Calculated properties

- NaSnF2Cl [P21/m], (010) surface, 9.9 Å film: r2SCAN (remark: doubtful: it includes the strain energy of another functional's geometry) surface energy γ 0.23 J/m2
- Ru [R-3m], (11-20) surface, 4.0 Å film: MACE-MPA-0 (machine-learned potential) surface energy γ 2.99 J/m2
- cesium tin fluoride(010) slab [Pnma], 4.5-Å-thick slab: LDA (remark: doubtful: it includes the strain energy of another functional's geometry) surface energy γ 0.21 J/m2
- TaCo$_5$(100) slab [Cmmm], 5.3-Å-thick slab: r²SCAN+rVV10 surface energy γ 2.98 J/m2
- CdZn$_3$S$_4$(010) slab [Cm], 7.7-Å-thick slab: r²SCAN+SOC (remark: doubtful: it includes the strain energy of another functional's geometry) surface energy γ 0.44 J/m2
- RhPdZnAl(110) slab [P4mm], 8.5-Å-thick slab: LDA (remark: doubtful: it includes the strain energy of another functional's geometry) surface energy γ 1.87 J/m2
- Ag$_2$Sn$_3$Se$_8$(100) slab [C2/m], 12.5-Å-thick slab: N12 (remark: doubtful: it includes the strain energy of another functional's geometry) surface energy γ -0.10 J/m2
- Au$_5$Cu(110) slab [P4/mmm], 6.1-Å-thick slab: PBEsol surface energy γ 1.30 J/m2
- Ru$_2$Rh$_2$Co$_3$(11$\bar{2}$0) slab [R3m], 6.5-Å-thick slab: PBEsol surface energy γ 2.80 J/m2
- Sc$_5$In$_2$Al(100) slab [I4/mmm], 4.5-Å-thick slab: r²SCAN+D3(BJ)-ATM surface energy γ 1.19 J/m2
- Ir$_3$Cu$_4$Al$_3$(100) slab [P2/m], 22.5-Å-thick slab: SOGGA (remark: doubtful: it includes the strain energy of another functional's geometry) surface energy γ 2.14 J/m2
- SrAgTeF(100) slab [P4/nmm], 8.6-Å-thick slab: LDA (remark: doubtful: it includes the strain energy of another functional's geometry) surface energy γ 0.70 J/m2
- RbCo2Se2 [I4/mmm], (101) surface, 11.0 Å film: PET-OMat-S (machine-learned potential) surface energy γ 0.38 J/m2
- Ca$_2$Au$_2$PSb(11$\bar{2}$0) slab [P3m1], 4.4-Å-thick slab: PBEsol surface energy γ 0.76 J/m2
- lithium hexafluoroplumbate(11$\bar{2}$0) slab [P$\bar{3}$1m], 5.0-Å-thick slab: LDA (remark: doubtful: it includes the strain energy of another functional's geometry) surface energy γ 0.65 J/m2
- Ti2Ir3Sn2 [R3m], (11-20) surface, 6.6 Å film: r2SCAN surface energy γ 1.51 J/m2